First-principles data

With rev-vdW-DF2, we obtain for the breakdown of surface-bound SiH$_{3}$SiH$_{2}$SiH$_{2}$ to adsorbed SiH$_{2}$SiH$_{2}$ and SiH$_{3}$ fragments on (010)-oriented ScSi (Sc/Si surface termination, unit cell edges c < a < b) (remark: this method missed its lab check; an adsorbate has partly split) a forward activation barrier from the adsorbed reactant of 0.42 eV.

With RPBE//rev-vdW-DF2, we obtain for the step SiH$_{2}$I$_{2}$* → SiH$_{2}$I* + I* on Cl-precovered CsCl-type RuSi(110) (Ru/Si termination, 7.2 Cl nm⁻²) (slab cell with a surface area of 0.97 nm²) (remark: the layer rearranges into a higher form than its reference, and a lower one may exist; an adsorbed state may be short-lived; the surface itself rearranges; only an estimate, as no saddle converged; the reactant is unbound in this method, so this means little) a forward activation barrier from the adsorbed reactant of 0.91 eV.

With optB88-vdW//rev-vdW-DF2, we obtain for the dissociation of adsorbed HCOOH to adsorbed HCO and OH on the Mo(110) surface with CH$_{2}$CHCHCH$_{2}$ preadsorbed at a coverage of 1.8 nm⁻² (slab cell with a surface area of 1.12 nm²) (remark: the same calculation in rev-vdW-DF2 missed its lab check on clean surfaces' barriers; the layer has a lower arrangement that the search missed) a forward activation barrier from the adsorbed reactant of 0.17 eV, an activation energy of the reverse reaction from the separately adsorbed products of 1.64 eV and a transition-state destabilization relative to the clean surface, both energies referenced to the gas (positive = less stable) of -0.03 eV.

Calculations on the reaction (CH3)2NNH2* → N(CH3)2* + NH2* on Ir(111) precovered with 1.9 (MeCp) per nm² (slab cell with a surface area of 1.61 nm²) with r2SCAN+rVV10//rev-vdW-DF2 (remark: the same calculation in rev-vdW-DF2 missed its lab check on clean surfaces' barriers) yield a forward activation barrier from the adsorbed reactant of 0.26 eV.

Calculations on the reaction Ru(C2H5)Cp(CO)2* → Ru(cyclo[CCHCHCHCH])(C2H5)(CO)2* + H* on Ru(10-15) precovered with 8.9 CO per nm² (slab cell with a surface area of 1.69 nm²) with rev-vdW-DF2 (remark: this method missed its lab check on clean surfaces' barriers; the barrier may be far too high, as the path may not begin at the reactant's lowest pose) yield a forward activation barrier from the adsorbed reactant of 1.13 eV.

With rev-vdW-DF2, we obtain for CCHCHCHCC* dissociation into CHCHCHC* + C2* on the silicon-terminated (210) surface of TiSi (b < c < a setting) (remark: this method missed its lab check; a much lower path may exist) a forward activation barrier from the adsorbed reactant of 1.58 eV.

Calculations on bond scission in SiF$_{2}$N(CH$_{3}$)$_{2}$* yielding SiFN(CH$_{3}$)$_{2}$* + F* on Si-terminated HfSi(210) (axes chosen so that b < c < a) with r2SCAN+rVV10//rev-vdW-DF2 (remark: the same calculation in rev-vdW-DF2 missed its lab check) yield a forward activation barrier from the adsorbed reactant of 0.39 eV.

With optB88-vdW//rev-vdW-DF2, we obtain for CH$_{3}$C(CH)OH* → CH$_{3}$C(CH)O* + H* on Co/Si-terminated CoSi$_{2}$(110) (remark: the same calculation in rev-vdW-DF2 missed its lab check) a forward activation barrier from the adsorbed reactant of 0.41 eV.

With rev-vdW-DF2, we obtain for the reaction Ni(tmeda)(C2H4)Cl* → Ni(tmeda)Cl* + C2H4* on Ni(111) (tmeda: tetramethylethylenediamine) (remark: this method missed its lab check; the path may rise further; only an estimate, as no saddle converged; further bonds break past the saddle) a forward activation barrier from the adsorbed reactant of 0.25 eV.

With r2SCAN+rVV10//rev-vdW-DF2, we obtain for SiHCl$_{3}$* → SiHCl$_{2}$* + Cl* on NiSi(111), Ni/Si termination, 1.9 OCH(CH3)CH2NMe2 per nm² precoverage (1.54 nm² cell, dmap: 1-dimethylamino-2-propoxide) (remark: the same calculation in rev-vdW-DF2 missed its lab check on clean surfaces' barriers; the layer has a lower arrangement that the search missed; the saddle is mainly another motion than the bond's breaking) a forward activation barrier from the adsorbed reactant of 0.47 eV and an activation energy of the reverse reaction from the separately adsorbed products of 2.22 eV.

Calculations on CH$_{3}$C(O)CHC(CH$_{2}$)O* scission to CH$_{3}$C(O)CHCCH$_{2}$* + O* on Si-terminated PtSi (011) (axis convention b < a < c) precovered by 15.8 Si nm⁻² (slab cell with a surface area of 1.58 nm²) with r2SCAN+rVV10//rev-vdW-DF2 (remark: the same calculation in rev-vdW-DF2 missed its lab check on clean surfaces' barriers; the surface itself rearranges; the layer rearranges into a higher form than its reference, and a lower one may exist; the search may have missed a lower arrangement of the layer; the barrier may be too low, as DFT didn't follow the whole path) yield a forward activation barrier from the adsorbed reactant of 0.71 eV and an activation energy of the reverse reaction from the separately adsorbed products of 1.62 eV.

Calculations on decomposition of adsorbed CHCHCCHCHC to adsorbed CHCHCCH and adsorbed CHC on the Rh(100) surface with optB88-vdW//rev-vdW-DF2 (remark: the same calculation in rev-vdW-DF2 missed its lab check) yield a forward activation barrier from the adsorbed reactant of 1.10 eV.

Calculations on the reaction cyclo[CH2CH2CH2CH2CH2CH2]* → cyclo[CH2CH2CH2CH2CH2CH]* + H* on Si/Ti-terminated Ti5Si3(0001) with optB88-vdW//rev-vdW-DF2 (remark: the same calculation in rev-vdW-DF2 missed its lab check; the program warned about an electronic state) yield a forward activation barrier from the adsorbed reactant of 0.58 eV and a transition-state energy relative to the gas-phase reactant of -0.20 eV.

With rev-vdW-DF2, we obtain for decomposition of adsorbed CH$_{3}$NC(CH$_{3}$)(O)NCH$_{2}$ to adsorbed CH$_{3}$NC(CH$_{3}$)O and adsorbed CH$_{2}$N on the Co(0001) surface (remark: this method missed its lab check) a forward activation barrier from the adsorbed reactant of 0.20 eV.

With r2SCAN+rVV10//rev-vdW-DF2, we obtain for loss of one Br atom from adsorbed SiBr$_{3}$CH$_{3}$ to the surface, forming SiBr$_{2}$CH$_{3}$* and Br*, on Si-terminated Mo$_{5}$Si$_{3}$(110) (remark: the same calculation in rev-vdW-DF2 missed its lab check; an adsorbed state has a lower form, perhaps behind a barrier; DFT didn't follow the whole path) a forward activation barrier from the adsorbed reactant of 0.50 eV.

Calculations on *AlH(CH$_{3}$)$_{2}$ decomposition to *AlH(CH$_{3}$) + *CH$_{3}$ over the Al-terminated (110) facet of Al$_{3}$Ti already covered by 10.0 Cl adatoms per nm² (slab cell with a surface area of 1.4 nm²) with RPBE//rev-vdW-DF2 (remark: the surface itself rearranges; an adsorbed state may be short-lived; the layer has a lower arrangement that the search missed; may include a further rebuilding of the surface; only an estimate, as no saddle converged) yield a forward activation barrier from the adsorbed reactant of 1.38 eV.

Calculations on the reaction Cu(CF3C(O)CC(CF3)O)(vtms)* → Cu(vtms)* + CF3C(O)CC(CF3)O* on Al/Cu-terminated θ-CuAl2(101) (vtms: vinyltrimethylsilane, SiC5H12) with optB88-vdW//rev-vdW-DF2 (remark: the same calculation in rev-vdW-DF2 missed its lab check; a bond is so stretched that an adsorbate may be little more than its pieces; the saddle has no imaginary mode on a rigid slab) yield a forward activation barrier from the adsorbed reactant of 0.06 eV.

Calculations on the surface reaction SiHI$_{2}$_ads → SiI$_{2}$_ads + H_ads on tetragonal MoSi$_{2}$(110) terminated by both Mo and Si atoms with rev-vdW-DF2 (remark: this method missed its lab check) yield a forward activation barrier from the adsorbed reactant of 0.86 eV.

Calculations on the reaction Ni(iPr-dad)* → Ni(CH3CH(CH2)NCHCHNCH(CH3)CH3)* + H* on Al-terminated NiAl(100) (iPr-dad: 1,4-diisopropyl-1,4-diazabutadiene) with RPBE//rev-vdW-DF2 yield a forward activation barrier from the adsorbed reactant of 1.37 eV.

Calculations on the reaction Si3H8* → SiH3SiHSiH3* + H* on Si-terminated Mo3Si(110) precovered with 3.0 CO per nm² (1.35 nm² cell) with rev-vdW-DF2 (remark: this method missed its lab check on clean surfaces' barriers; it may split as it lands) yield a forward activation barrier from the adsorbed reactant of 0.49 eV.

With rev-vdW-DF2, we obtain for the reaction Mo(NH3)(PF3)5* → Mo(NH3)(PF3)4* + PF3* on Mo/N-terminated β-Mo2N(001) (remark: this method missed its lab check; a lower path, on which other bonds change too, may exist; only an estimate, as no saddle converged) a forward activation barrier from the adsorbed reactant of 1.32 eV.

With r2SCAN+rVV10//rev-vdW-DF2, we obtain for the reaction CHOH* → COH* + H* on Hf/N-terminated HfN(100) (remark: the same calculation in rev-vdW-DF2 missed its lab check) a forward activation barrier from the adsorbed reactant of 1.23 eV.

With r2SCAN+rVV10//rev-vdW-DF2, we obtain for the decomposition SiI$_{3}$OCH(CH$_{3}$)$_{2}$* → CH$_{3}$CH(CH$_{3}$)O* + SiI$_{3}$* on Si/Ti-terminated C54-structured TiSi$_{2}$(131) (axes a < b < c) (remark: the same calculation in rev-vdW-DF2 missed its lab check; an adsorbate has partly split; it probably has a faster way to split) a forward activation barrier from the adsorbed reactant of 0.61 eV.

With r2SCAN+rVV10//rev-vdW-DF2, we obtain for the reaction Co(iPr-dad)2* → Co(iPr-dad)* + iPr-dad* on Co/Si-terminated CoSi(100) precovered with 5.1 Cl per nm² (1.56 nm² cell, iPr-dad: 1,4-diisopropyl-1,4-diazabutadiene) (remark: the same calculation in rev-vdW-DF2 missed its lab check on clean surfaces' barriers; the energy of spin polarization is rev-vdW-DF2's; the barrier may be far too high, as the path may not begin at the reactant's lowest pose; the surface itself rearranges; the layer rearranges into a higher form than its reference, and a lower one may exist; a lower path may have been missed; DFT didn't follow the whole path; the slab's lower magnetic state isn't used; may be off by tenths of an eV, from the treatment of spin) a forward activation barrier from the adsorbed reactant of 2.69 eV.

Calculations on the reaction Ta(CH3O)2(NH3)* → Ta(CH3O)2(NH2)* + H* on N-terminated ε-TaN(10-11) with r2SCAN+rVV10//rev-vdW-DF2 (remark: the same calculation in rev-vdW-DF2 missed its lab check) yield a forward activation barrier from the adsorbed reactant of 0.64 eV.

Calculations on the reaction Ti(N(CH3)2)3Cp(NH)* → Ti(N(CH3)2)3(Cp)* + NH* on N/Ti-terminated TiN(100) with optB88-vdW//rev-vdW-DF2 (remark: the same calculation in rev-vdW-DF2 missed its lab check; a much lower path may exist) yield a forward activation barrier from the adsorbed reactant of 1.91 eV.

Calculations on the reaction N(CH3)3* → CH3N(CH2)CH3* + H* on Al-terminated Ni2Al3(10-11) with RPBE//rev-vdW-DF2 yield a forward activation barrier from the adsorbed reactant of 1.34 eV and a transition-state energy relative to the gas-phase reactant of 1.05 eV.

Calculations on the reaction Ni(CH2CHCH2)(Cp)* → Ni(CH2CCH2)(Cp)* + H* on Ni-terminated δ-Ni2Si(100) (axes b < a < c) precovered with 22.9 Ni per nm² (1.05 nm² cell) with RPBE//rev-vdW-DF2 (remark: an adsorbate's ring lies on the surface, and has nearly left its metal; an adsorbed state may be short-lived; the program warned about an electronic state) yield a forward activation barrier from the adsorbed reactant of 1.15 eV.

Calculations on Al–amidinate bond cleavage in Al(N(CH$_{3}$)$_{2}$)(Me-amd)* yielding Al(N(CH$_{3}$)$_{2}$)* + Me-amd* on RuAl(110) with Al/Ru termination (Me-amd: N,N'-dimethylacetamidinate) with r2SCAN+rVV10//rev-vdW-DF2 (remark: the same calculation in rev-vdW-DF2 missed its lab check; the slab's lower magnetic state isn't used) yield a forward activation barrier from the adsorbed reactant of 0.60 eV.

Calculations on the reaction RhCl(CO)$_{2}$* → RhCl(CO)* + CO* on Al/Rh-terminated RhAl(110) precovered with 3.0 CH$_{3}$CH(CH$_{2}$)CH$_{3}$ per nm² (slab cell with a surface area of 1.01 nm²) with optB88-vdW//rev-vdW-DF2 (remark: the same calculation in rev-vdW-DF2 missed its lab check on clean surfaces' barriers) yield a forward activation barrier from the adsorbed reactant of 0.31 eV, a transition-state energy relative to the gas-phase reactant of -2.85 eV and a transition-state destabilization relative to the clean surface, both energies referenced to the gas (positive = less stable) of 0.26 eV.